NdNi₄Sn (space group Cmmm) | SevenNet-l3i5 (machine-learned potential) | lowest optical phonon at the zone centre (negative if imaginary): 79.08 cm⁻¹
Cd₂ZnS₂Se (space group P3m1) | DFT (LDA) | lowest optical phonon at the zone centre (negative if imaginary): 35.37 cm⁻¹
ScY2AlGaN5 (space group Cm) | DFT (PBEsol) | lowest optical phonon at the zone centre (negative if imaginary): 99.47 cm⁻¹
Na₄TaNb₃N₈ (space group P4̄) | SevenNet-l3i5 (machine-learned potential) | lowest optical phonon at the zone centre (negative if imaginary): 83.25 cm⁻¹
Ba₅Bi₄ (space group Cmce) | SevenNet-0+D3(BJ) (machine-learned potential) | lowest optical phonon at the zone centre (negative if imaginary): 23.17 cm⁻¹
VSiP (space group P4/nmm) | SevenNet-l3i5 (machine-learned potential) | lowest optical phonon at the zone centre (negative if imaginary): 72.97 cm⁻¹
NaBi₂ (space group Fd3̄m) | MACE-MPA-0 (machine-learned potential) | lowest optical phonon at the zone centre (negative if imaginary): -27.86 cm⁻¹
As₂SnTeSe₄ (space group P1) | PET-OMAD-S+D3(BJ) (machine-learned potential) | lowest optical phonon at the zone centre (negative if imaginary): 51.13 cm⁻¹
HfAgZn2 (space group Fm-3m) | DFT (PBEsol) | lowest optical phonon at the zone centre (negative if imaginary): 114.8 cm⁻¹ | reflectance at 589 nm: 48.41 % | refractive index at 589 nm: 2.840 | extinction coefficient at 589 nm: 2.697 | refractive index at 193 nm: 1.679 | extinction coefficient at 193 nm: 2.329
KAg₂PCl₆ (space group R3) | SevenNet-0+D3(BJ) (machine-learned potential) (remark: doubtful: it relaxed to a cell whose proportions differ from the given one's by over 8%) | lowest optical phonon at the zone centre (negative if imaginary): 16.59 cm⁻¹
Nb₄Ni (space group Fmmm) | SevenNet-0 (machine-learned potential) | lowest optical phonon at the zone centre (negative if imaginary): 57.28 cm⁻¹
La₆InGa (space group P6̄m2) | PET-MAD-S 1.6 (machine-learned potential) | lowest optical phonon at the zone centre (negative if imaginary): -43.85 cm⁻¹
GeSi₇ (space group I4̄2m) | DFT (PBEsol) | lowest optical phonon at the zone centre (negative if imaginary): 120.0 cm⁻¹
CuAlTe₂ (copper aluminum ditelluride) (space group Pmn2₁) | SevenNet-0 (machine-learned potential) | lowest optical phonon at the zone centre (negative if imaginary): 42.88 cm⁻¹
Ga4CO4 (space group Cmc21) | SevenNet-l3i5 (machine-learned potential) | lowest optical phonon at the zone centre (negative if imaginary): 88.43 cm⁻¹
YFeGe (space group P4/nmm) | MACE-MPA-0 (machine-learned potential) (remark: doubtful: it relaxed to a cell whose proportions differ from the given one's by over 8%) | lowest optical phonon at the zone centre (negative if imaginary): 65.70 cm⁻¹
ScZr2Rh4Zn (space group R-3m) | PET-MAD-S 1.6 (machine-learned potential) | lowest optical phonon at the zone centre (negative if imaginary): 71.59 cm⁻¹
ZrGe₂O₆ (space group P3̄1m) | rigid-ion Morse (force field) | lowest optical phonon at the zone centre (negative if imaginary): 192.4 cm⁻¹
SrOs₂O₆ (space group P6₃/mcm) | DFT (PBEsol) | lowest optical phonon at the zone centre (negative if imaginary): 44.63 cm⁻¹
Pb₃HgSe₂Te₂ (space group R3̄m) | GFN1-xTB (tight binding) | lowest optical phonon at the zone centre (negative if imaginary): 53.97 cm⁻¹
La₂Ir₃CuAl₄ (space group P4̄m2) | hybrid DFT (HSE06) | lowest optical phonon at the zone centre (negative if imaginary): 51.36 cm⁻¹
IrCoSi (space group P4/nmm) | MACE-MPA-0 (machine-learned potential) | lowest optical phonon at the zone centre (negative if imaginary): 89.46 cm⁻¹
KBaP (space group F4̄3m) | PET-MAD-S 1.6 (machine-learned potential) | lowest optical phonon at the zone centre (negative if imaginary): 117.4 cm⁻¹
Sr₄SSe₃ (space group Cmmm) | DFT (PBEsol) | lowest optical phonon at the zone centre (negative if imaginary): 69.84 cm⁻¹